DFT results

Formula & Symmetry & Functional & Result \\
\hline
CaCu3Zn2 & P6/mmm & phonons alone in r2SCAN, at 300 K & mean free path of electrons at 300 K 14.4 nm; phonon-limited resistivity at 300 K in r2SCAN, with any correction for spin-orbit coupling 7.09 μΩ cm \\
hexagonal V$_{2}$SiC & No. 194 & phonons alone in PBEsol, at 300 K & mean free path of electrons at 300 K 6.2 nm \\
rhombohedral Y$_{2}$PS & No. 166 & phonons alone in r2SCAN, at 300 K & mean free path of electrons at 300 K 10.9 nm; phonon-limited resistivity at 300 K 14.91 μΩ cm \\
Nb3SiC & Cmcm & phonons alone in PBEsol, at 300 K & mean free path of electrons at 300 K 5.1 nm \\
monoclinic Nb$_{2}$Se$_{2}$S & No. 11 & phonons alone in PBEsol, at 300 K & mean free path of electrons at 300 K 1.6 nm \\
cubic Nb$_{3}$W & No. 225 & the Boltzmann equation for a metal (on r2SCAN's electron-phonon coupling, with PBEsol's spin-orbit correction) & mean free path of electrons at 300 K 4.8 nm; phonon-limited resistivity at 300 K 11.78 μΩ cm; resistivity at 300 K of a square wire 8 nm wide in r2SCAN, with any correction for spin-orbit coupling 18.2 μΩ cm; Drude lifetime of the electrons at 300 K in r2SCAN, with any correction for spin-orbit coupling 5.9 fs; ratio of the highest to the lowest resistivity by direction in r2SCAN, with any correction for spin-orbit coupling 1.00; phonon-limited resistivity at 300 K along the best direction in r2SCAN, with any correction for spin-orbit coupling 11.78 μΩ cm \\
Ti5Al2C3 & R-3m & phonons alone in r2SCAN, at 300 K & mean free path of electrons at 300 K 12.2 nm; phonon-limited resistivity at 300 K 15.58 μΩ cm \\
tetragonal Rh$_{7}$Sn & No. 123 & the Boltzmann equation for a metal (on r2SCAN's electron-phonon coupling, with PBEsol's spin-orbit correction) & mean free path of electrons at 300 K 4.4 nm; phonon-limited resistivity at 300 K 26.10 μΩ cm; resistivity at 300 K of a square wire 8 nm wide in r2SCAN, with any correction for spin-orbit coupling 34.2 μΩ cm; Drude lifetime of the electrons at 300 K in r2SCAN, with any correction for spin-orbit coupling 10.2 fs; ratio of the highest to the lowest resistivity by direction in r2SCAN, with any correction for spin-orbit coupling 1.95; phonon-limited resistivity at 300 K along the best direction in r2SCAN, with any correction for spin-orbit coupling 21.86 μΩ cm \\
Sc2O & I41/amd & phonons alone in r2SCAN, at 300 K & mean free path of electrons at 300 K 5.2 nm; phonon-limited resistivity at 300 K 52.86 μΩ cm \\
L12 YPt3 & Pm-3m & the Boltzmann equation for a metal (on r2SCAN's electron-phonon coupling, with PBEsol's spin-orbit correction) & mean free path of electrons at 300 K 9.2 nm; phonon-limited resistivity at 300 K 17.54 μΩ cm; resistivity at 300 K of a square wire 8 nm wide in r2SCAN, with any correction for spin-orbit coupling 29.2 μΩ cm; Drude lifetime of the electrons at 300 K in r2SCAN, with any correction for spin-orbit coupling 13.3 fs; ratio of the highest to the lowest resistivity by direction in r2SCAN, with any correction for spin-orbit coupling 1.00; phonon-limited resistivity at 300 K along the best direction in r2SCAN, with any correction for spin-orbit coupling 17.54 μΩ cm \\
tetragonal RhSn$_{2}$ & No. 140 & the Boltzmann equation for a metal (on r2SCAN's electron-phonon coupling, with PBEsol's spin-orbit correction) & mean free path of electrons at 300 K 9.4 nm; phonon-limited resistivity at 300 K 19.18 μΩ cm; resistivity at 300 K of a square wire 8 nm wide in r2SCAN, with any correction for spin-orbit coupling 35.9 μΩ cm; Drude lifetime of the electrons at 300 K in r2SCAN, with any correction for spin-orbit coupling 10.7 fs; ratio of the highest to the lowest resistivity by direction in r2SCAN, with any correction for spin-orbit coupling 1.89; phonon-limited resistivity at 300 K along the best direction in r2SCAN, with any correction for spin-orbit coupling 16.16 μΩ cm \\
eta2-CuAl & C2/m & phonons alone in PBEsol, at 300 K & mean free path of electrons at 300 K 26.8 nm \\